Simulation summary

formula  space group  system  method  remark  magnetic moment [μB/atom]
Li$_3$Fe$_3$PdO$_8$  R-3m  -  r2SCAN meta-GGA  -  1.0
double perovskite Ba$_2$GdSbO$_6$  -  -  r2SCAN meta-GGA  -  0.7
CoCuAg$_2$  P4/mmm  -  DFT (PBEsol)  -  0.4
TiAl3-type VPd$_3$  -  -  DFT-LDA  not the ground state  0.1
FeIrP  Amm2  -  DFT (PBE)  -  0.7
Cd$_3$Cu$_4$O$_7$  Imm2  -  r2SCAN meta-GGA  -  0.1
MnRhCd$_2$  Fm-3m  pressure: 3 GPa  r2SCAN meta-GGA  -  1.0
H2MnO2  C2/m  +2% uniaxial strain along [100]  rev-vdW-DF2  -  0.0
GaFe3O6  R3  on the lattice of InFe3O6  PBE+U  -  0.5
EuAg3Hg2  Cmmm  -  LDA (VWN)  -  1.2
SnNiC2O6  R-3  -  PBE+U  -  0.2
NdNi3C  Pm-3m  at 1.5 GPa  DFT (PBEsol)  -  0.5
Mn5Co4Ni  P4/mmm  -  revTPSS  -  2.1
TiReS$_4$  P-6m2  -  PBE+D3(BJ)  -  0.1
MnZnTe2  Pnnm  -  DFT (PBEsol)  -  0.8
monoclinic NaVP2S7  C2  -  DFT (PBEsol)  -  0.2